Within r2SCANh, ordered AgGaS0.5Te1.5 (#5) is found to have a calculated largest eigenvalue gap in the neighborhood of the Fermi level of 1.452 eV and a calculated E_LUMO − E_HOMO of 1.452 eV.
Ti4NbW3Cu4 (#107) was studied in PBEsol, where its D(E) averaged from about 0.4 eV below to about 0.4 eV above E_F equals 0.659 states/eV per atom, its polycrystalline shear modulus in the Voigt-Reuss-Hill approximation equals 72.49 GPa, its Hill-averaged Young's modulus equals 192.5 GPa, its maximum phonon frequency at Γ (simulation cell) equals 278.5 cm^-1, its ΔE_mix vs. P4/nmm TiWCu and P4/nmm TiNbCu equals 1.317 meV per atom and its ν_H equals 0.328.
The (10-10) surface plane of ZnPbF6 (#148) (4.6 Å slab) was studied in HSE06, where its IP equals 9.83 eV.
Cs3Ag3P2 (#166) was studied in mTASK, where its CBM effective mass equals 0.47 mₑ.
Within SG4, a S_i^× center in Ge7S3SeTe3 (#1) (70-atom supercell, elemental reference states) (remark: doubtful: it includes the strain energy of another functional's geometry) is found to have an E_f of 0.74 eV.
A N_i^× center in AlB2N3 (#6) (supercell of 48 atoms) was studied in r2SCAN+D4, where its net spin magnetisation per cell equals 1 Bohr magnetons and its maximum local spin moment equals 0.416 Bohr magnetons.
The (0001) surface plane of Ca2Pd6Sn (#164) (6.0 Å slab) was studied in r2SCAN+D3(BJ)+SOC, where its D(E) averaged from about 0.2 eV below to about 0.2 eV above E_F equals 0.252 states/eV per atom.
Within PET-MAD-S 1.6 (machine-learned potential), In3Al2N4As (R3m) is found to have a heat of formation of -0.41 eV per atom.
CoNiCu5 (#107) was studied in r2SCAN, where its D(E) averaged from about 0.4 eV below to about 0.4 eV above E_F equals 0.528 states/eV per atom, its spin polarization ratio near the Fermi energy equals -44.39 % and its maximum local spin moment equals 1.969 Bohr magnetons.
Within HLE16, KLiCrO4 (I-4) is found to have a calculated bandgap of 3.00 eV.
Within r2SCAN, Mn2IrRh2PtAl2 (P-4m2) is found to have a total magnetic moment per atom of 1.14 μ_B/atom.
AuAgIn (#107) was studied in HSE06 (remark: doubtful: it includes the strain energy of another functional's geometry), where its heat of formation equals -0.13 eV per atom.